Simulation summary

[PET-OMAD-S (machine-learned potential)] ordered AlSb0.5P0.5 (R-3m): bulk modulus = 80 GPa
[GGA-PBEsol] ordered AlSb0.5As0.5 (P-4m2): bulk modulus = 62 GPa
[GGA-PBEsol] Ga2AlP2Sb (P3m1): bulk modulus = 70 GPa
[GGA-PBEsol] rock-salt RbF (Fm-3m): bulk modulus = 30 GPa; vs experiment: bulk modulus = 26.7 GPa (ultrasonic)